Calculated properties

PBE0-D3(BJ)//ωB97X-D3(BJ) predicts that the gas-phase dissociation AlEt2Cl → AlEt2 + Cl (remark: not checked against measurements) has a BDE at 0 K of 5.14 eV. r²SCAN-D4//ωB97X-D3(BJ) predicts that the gas-phase dissociation GaCl3(PMe3) → GaCl2(PMe3) + Cl (remark: not checked against measurements) has a BDE at 0 K of 4.42 eV. B2GP-PLYP-D3(BJ)//ωB97X-D3(BJ) gives the gas-phase dissociation FeOF2 → FeF2 + O (remark: not checked against measurements; the double hybrid and the other functionals disagree; spin-contaminated; an electronic state is unsure) a BDE at 0 K of 0.87 eV. B2GP-PLYP-D3(BJ)//ωB97X-D3(BJ) gives the gas-phase dissociation CH2OMe → HCHO + CH3 (parent molecule: methoxymethyl radical) (remark: not checked against measurements) a BDE at 0 K of 0.31 eV. B2GP-PLYP-D3(BJ)//ωB97X-D3(BJ) predicts that gas-phase SCl2 fragmenting into SCl and atomic chlorine (remark: not checked against measurements) has a BDE at 0 K of 2.47 eV. ωB97M-V//ωB97X-D3(BJ) gives the gas-phase dissociation CF2=CH → CF2 + CH (parent molecule: 2,2-difluorovinyl radical) (remark: not checked against measurements) a BDE at 0 K of 4.81 eV. B2GP-PLYP-D3(BJ)//ωB97X-D3(BJ) predicts that the gas-phase dissociation PtOF → PtO + F (remark: not checked against measurements; a ground state's spin is unsure) has a BDE at 0 K of 3.68 eV. PBE0-D3(BJ)//ωB97X-D3(BJ) predicts that the gas-phase dissociation Nb(NMe2) → Nb + NMe2 (remark: not checked against measurements) has a BDE at 0 K of 3.37 eV. CCSD(T)//ωB97X-D3(BJ) gives the reaction TeO(g) → Te(g) + O(g) (remark: not checked against measurements) a BDE at 0 K of 3.68 eV. PBE0-D3(BJ)//ωB97X-D3(BJ) predicts that gas-phase WH2F3 fragmenting into WHF3 and atomic hydrogen (remark: not checked against measurements) has a BDE at 0 K of 2.10 eV. B2GP-PLYP-D3(BJ)//ωB97X-D3(BJ) predicts that the gas-phase dissociation Ti(OMe)3 → Ti(OMe)2 + OCH3 (remark: not checked against measurements) has a BDE at 0 K of 4.64 eV. ωB97M-V//ωB97X-D3(BJ) predicts that the gas-phase dissociation AcOEt → CH3C(O)OCH2 + CH3 (parent molecule: ethyl acetate) (remark: not checked against measurements; a structure keeps a stray imaginary mode) has a BDE at 0 K of 3.79 eV. r²SCAN-D4//ωB97X-D3(BJ) predicts that the gas-phase dissociation Zr(NEtMe)3 → Zr(NEtMe)2 + NEtMe (remark: not checked against measurements; a ground state's spin is unsure) has a BDE at 0 K of 3.65 eV. r²SCAN-D4//ωB97X-D3(BJ) gives the gas-phase dissociation Mo(CO)5(PMe3) → Mo(CO)5 + PMe3 (remark: not checked against measurements) a BDE at 0 K of 1.98 eV. ωB97M-V//ωB97X-D3(BJ) gives the gas-phase dissociation GaCl2(OtBu) → GaCl2 + OtBu (remark: not checked against measurements) a BDE at 0 K of 3.72 eV. B2GP-PLYP-D3(BJ)//ωB97X-D3(BJ) predicts that the gas-phase dissociation Mg(thd) → Mg + thd (thd: 2,2,6,6-tetramethyl-3,5-heptanedionato) (remark: not checked against measurements) has a BDE at 0 K of 3.56 eV.